Simulation summary

TiW (Cmmm) by PBEsol → volume per atom 15.6 Å³ per atom
dhcp Al (P63/mmc), +1.5% biaxial strain in the (0001) plane by PBEsol → density of states within about 0.2 eV of the Fermi energy 0.396 states/eV per atom, mean Fermi velocity ⟨v_F⟩ 12.92 10⁵ m/s, strain-induced change in total energy 3.754 meV atom⁻¹, average in-plane normal stress (+ tensile, − compressive) 2.007 GPa